First-principles data

According to PBEsol, a 2D slab of Se8 Ti3 Zr1 has a work function of 5.34 eV. At the PBEsol level, a Ga-on-Ge substitution in Ge2 Ir1 in Fm-3m (1 in 16) shows a substitution energy of -0.13 eV. At the r²SCAN+rVV10 level, a neutral Rh-on-Ti antisite in Mg3TiRh4 in R-3m (32-atom cell, from the pure elements) (remark: doubtful: it includes the strain energy of another functional's geometry) shows a formation energy of 3.20 eV. At the HSE06 level, the Bi2 Ca1 Pd4(100) surface in P4₂/mnm (8.0 Å film) (remark: doubtful: it includes the strain energy of another functional's geometry) shows a surface energy of 0.79 J/m².